TiNbMo₆ (space group Amm2), neutral titanium-on-niobium antisite (Ti_Nb), 32-atom supercell by DFT-LDA → density of electronic states g(E) within roughly 0.4 eV on either side of the Fermi level 0.683 states/eV per atom
Nb₁₃W₃ (space group Amm2) by DFT (PBEsol) → density of electronic states g(E) within roughly 0.4 eV on either side of the Fermi level 1.146 states/eV per atom
Ti₂NbRuAl₄ (space group Pmmm), substitutional tungsten on the niobium site (W_Nb), 1 out of 4 by hybrid DFT (HSE06) → density of electronic states g(E) within roughly 0.4 eV on either side of the Fermi level 0.483 states/eV per atom
Y₄Se₃O₂ (space group C2/m), substitutional tellurium on the selenium site (Te_Se) (6-fold site), 1 out of 9 by r2SCAN+rVV10+SOC → density of electronic states g(E) within roughly 0.4 eV on either side of the Fermi level 0.322 states/eV per atom
Hf5Sb3 (space group Fmmm), neutral Hf vacancy (4-fold site), 32-atom cell by DFT (PBEsol) → density of electronic states g(E) within roughly 0.4 eV on either side of the Fermi level 0.553 states/eV per atom
NbNi2Al5 (space group C2/m) by optB86b-vdW → density of electronic states g(E) within roughly 0.4 eV on either side of the Fermi level 0.321 states/eV per atom
SrCaPtAl (space group R3m), substitutional gold on the platinum site (Au_Pt), 7.69% Au doping by DFT (r2SCAN) → density of electronic states g(E) within roughly 0.4 eV on either side of the Fermi level 0.750 states/eV per atom
Sc₄Ru₂NiGa (space group R3̄m), substitutional aluminum on the gallium site (Al_Ga), 1 out of 4 by HSE03 → density of electronic states g(E) within roughly 0.4 eV on either side of the Fermi level 0.410 states/eV per atom
Mo₂GaC MAX phase, substitutional tin on the gallium site (Sn_Ga), 1 out of 8 by hybrid DFT (HSE06) → density of electronic states g(E) within roughly 0.4 eV on either side of the Fermi level 0.456 states/eV per atom
RuNiCuAl₃ (space group P3m1), neutral vacancy on the copper sublattice (V_Cu), 36-atom supercell by DFT (PBEsol) → density of electronic states g(E) within roughly 0.4 eV on either side of the Fermi level 0.460 states/eV per atom
LaTa4O12 (space group Im-3m), neutral H interstitial, 34-atom cell by DFT (PBEsol) → density of electronic states g(E) within roughly 0.4 eV on either side of the Fermi level 0.378 states/eV per atom
W₃Co₂Al₃ (space group P6̄2m) by optB88-vdW → density of electronic states g(E) within roughly 0.4 eV on either side of the Fermi level 0.754 states/eV per atom
WMoRu₆ (space group P3̄m1) by r2SCAN+SOC → density of electronic states g(E) within roughly 0.4 eV on either side of the Fermi level 0.971 states/eV per atom
HfSnS2 (space group R-3m) by hybrid DFT (HSE06) → density of electronic states g(E) within roughly 0.4 eV on either side of the Fermi level 0.387 states/eV per atom
La₆InPb₂ (space group P6̄2m) by vdW-DF-C09 → density of electronic states g(E) within roughly 0.4 eV on either side of the Fermi level 1.384 states/eV per atom
Zr₂VFe₃ (space group R3̄m) by r2SCAN+rVV10 (remark: doubtful) → density of electronic states g(E) within roughly 0.4 eV on either side of the Fermi level 0.775 states/eV per atom, DOS spin polarization near EF 19.41 %, maximum atom-resolved spin moment 2.397 Bohr magnetons